Simulation summary

We ran DFT-r2SCAN on In4NPAs2 (space group Pmm2, No. 25) and found that its unit-cell parameter a is 4.079 Å, its unit-cell parameter b is 8.232 Å and its c-axis lattice parameter is 5.728 Å.
When RbICl6 (space group C2/m) is calculated with DFT (LDA), the calculated widest gap in the density of states around E_F is 1.768 eV and the calculated energy of the lowest unoccupied state relative to the highest occupied state is 1.768 eV.
When the (010) face of CaCuIn2 (space group Cmcm, No. 63) (film thickness 5.3 Å) is calculated with DFT-PBEsol, the mean nearest-neighbour distance is 2.842 Å, the vertical distance between the film's topmost and bottommost nuclei is 3.804 Å and the shortest nearest-neighbor distance is 2.718 Å.
When Ta2Ti3C5 (space group Immm) is calculated with DFT-r2SCAN, the ΔH_f is -1.0 eV atom⁻¹.
We ran SevenNet-l3i5 (machine-learned potential) on Mg2Zn6Se3STe4 (space group Fmm2, No. 42) and found that its polycrystalline shear modulus in the Voigt-Reuss-Hill approximation is 19.54 GPa, its VRH Young's modulus is 51.72 GPa, its maximum zone-centre phonon frequency ω_max of the modelled cell is 286.9 cm-1, its excess enthalpy over a mechanical mixture of Pmm2 MgZn3Se2Te2 and Pmm2 MgZn3S2Te2 is 4.895 meV per atom, its Voigt-Reuss-Hill Poisson ratio ν_VRH is 0.324 and its longitudinal sound velocity v_l (polycrystalline) is 3.999 km/s.
We ran DFT-r2SCAN on a Hf substitutional on Ti (Hf_Ti) (site 3 of 4) in TiVO3 (space group P1, No. 1) (site fraction 1/8) (remark: not the ground state) and found that its DOS near E_F (about ±0.4 eV) is 0.338 states/eV per atom, its spin polarization P close to the Fermi level is -1.95 %, its net spin magnetic moment per cell is 16.21 μ_B and its largest local magnetic moment (spin contribution) is 1.925 μ_B.
We ran DFT-HSE06 on Cs2La2SnPbF12 (space group P3) (remark: doubtful: it includes the strain energy of another functional's geometry) and found that its excess enthalpy over a mechanical mixture of P321 CsLaPbF6 and P321 CsLaSnF6 is 0.423 meV per atom.
When the (110) face of Ba2Cd (space group I4/mmm, No. 139) (film thickness 14.8 Å) is calculated with HISS, the DOS near E_F (about ±0.2 eV) is 0.988 states/eV per atom.
We ran DFT (LDA) on a Pt substitutional on Cu (PtCu) (site 1 of 3) in AuCu6Sn5 (space group P-6m2, No. 187) (site fraction 1/18) and found that its DOS near E_F (about ±0.4 eV) is 0.362 states/eV per atom.
When Co4NiPt4Cu (space group Cm, No. 8) is calculated with DFT-PBEsol, the mean separation ⟨d⟩ between nickel and its 12 closest neighbors is 2.631 Å and the mean separation ⟨d⟩ between platinum and its 12 closest neighbors is 2.666 Å.
We ran DFT-HSE06 on the (110) face of LaTeO4F (space group C2/m, No. 12) (film thickness 11.8 Å) and found that its calculated E_g^dir is 5.165 eV.
We ran DFT-HSE06 on a Pt substitutional on W (PtW) in tetragonal SrWO4 (x_Pt = 10%) and found that its calculated widest gap in the density of states around E_F is 2.610 eV and its calculated energy of the lowest unoccupied state relative to the highest occupied state is 2.610 eV.
We ran r2SCAN+SOC on a C substitutional on N (CN) (site 2 of 4) in Ga5N4As (space group R3m, No. 160) (site fraction 1/16) (remark: doubtful) and found that its energy of substitution is 1.2 eV.
We ran DFT-r2SCAN on a neutral missing Mo atom (VMo) (next to 10 Si) in W2Mo2GeSi7 (space group P4mm, No. 99) (48-atom simulation cell, with respect to the elemental phases) and found that its E_f is 4.3 eV.
When a neutral Cd-on-Cl antisite in CsScCdCl6 (space group P312) (27-atom cell) is calculated with DFT-HSE06, the mean outward relaxation of the nearest neighbours around the defect is 0.004 Å and the maximum displacement of a host atom from its unrelaxed position is 0.656 Å.
When the neutral B self-interstitial (B_i) in stillwellite-type BaBAsO5 (24-atom simulation cell, with respect to the elemental phases) is calculated with WC (remark: doubtful: it includes the strain energy of another functional's geometry), the E_f is -1.0 eV.
We ran DFT-HSE06 on Ca substituting for Ta in TaMoN (space group P4/nmm) (1 in 8) and found that its energy of substitution is 0.8 eV.
We ran DFT-r2SCAN on the (10-10) face of C14 Laves phase ScTc2 (space group P63/mmc, No. 194) (film thickness 9.0 Å) and found that its DOS near E_F (about ±0.2 eV) is 0.762 states/eV per atom.
We ran DFT-HSE06 on a Mo substitutional on Si (MoSi) in α-Ti3C2Si (site fraction 1/8) and found that its DOS near E_F (about ±0.4 eV) is 0.284 states/eV per atom.
When Mn substituting for Y in Y3ScO6 (space group R-3) (16.7% Mn) is calculated with DFT-HSE06, the calculated widest gap in the density of states around E_F is 3.263 eV, the calculated energy of the lowest unoccupied state relative to the highest occupied state is 3.263 eV, the net spin magnetic moment per cell is 4 μ_B and the largest local magnetic moment (spin contribution) is 3.528 μ_B.
We ran DFT-PBEsol on RuPdGa2 (space group Fm-3m, No. 225) and found that its DOS near E_F (about ±0.4 eV) is 0.442 states/eV per atom.
We ran DFT-r2SCAN on In4GaAl3N8 (space group Pm) and found that its unit-cell parameter a is 7.876 Å, its unit-cell parameter b is 3.307 Å and its c-axis lattice parameter is 7.968 Å.
We ran DFT-HSE06 on the (10-10) surface of Sc3O (space group R-3c) (8.1 Å film) and found that its DOS near E_F (about ±0.2 eV) is 0.715 states/eV per atom.
We ran r2SCAN+rVV10 on a S substitutional on O (SO) in γ-Ni2SiO4 (site fraction 1/16) and found that its net spin magnetic moment per cell is 16 μ_B and its largest local magnetic moment (spin contribution) is 1.697 μ_B.
When a (010) thin film of ZrRuIn (~12 Å thick ({001} of the parent tetragonal lattice)) is calculated with HSE12s, the work function is 4.0 eV.
When a neutral Cr vacancy in Ta2CrRu (space group Fm-3m) (32-atom cell) is calculated with MS-PBEl, the DOS near E_F (about ±0.4 eV) is 0.377 states/eV per atom.
When the (110) surface of AuInSb (space group F-43m) (11.8 Å film) is calculated with r2SCAN-L, the work function is 4.3 eV.
We ran rev-vdW-DF2 on Mg5Pt6Al (space group Immm, No. 71) and found that its DOS near E_F (about ±0.4 eV) is 0.231 states/eV per atom.
When a Ru substitutional on Cd (RuCd) in wurtz-stannite Cu2CdSiSe4 (site fraction 1/4) is calculated with HISS, the calculated widest gap in the density of states around E_F is 1.503 eV and the calculated energy of the lowest unoccupied state relative to the highest occupied state is 1.503 eV.
When an atomically thin sheet of TaMoSe4 (space group Pm, No. 6) (2 ML) is calculated with rVV10, the work function is 5.6 eV.
When NaGe6 (space group Cmcm, No. 63) is calculated with GFN1-xTB (tight binding) (remark: doubtful: it relaxed to a cell whose proportions differ from the given one's by over 8%), the V/N is 23 Å³ per atom.
When a neutral missing Se atom (VSe) in a sheet of Ta2Te2Se (30-atom simulation cell, with respect to the elemental phases) is calculated with DFT (LDA) (remark: doubtful: it includes the strain energy of another functional's geometry), the E_f is 3.3 eV.